Calculated properties

diamond cubic Si (space group Fd-3m), complex formed by the carbon interstitial and the nitrogen interstitial, ground-state structure at each charge state q by DD-r2SCAN -> acceptor ionization energy (0/-1) 0.81 eV, shift per unit pressure of the (0/-1) defect level measured from the valence band edge, E_T − E_V -8 meV/GPa, shift per unit pressure of the (0/-1) trap depth measured from the conduction band edge, E_C − E_T -9 meV/GPa
V_O in a-InGaZnO4, S6 (168-atom structural model) by DD-PBE0 (remark: a learned potential made the glass; not checked against measurements) -> E_CBM − ε(+2/0), each charge state in its own ground-state site 0.14 eV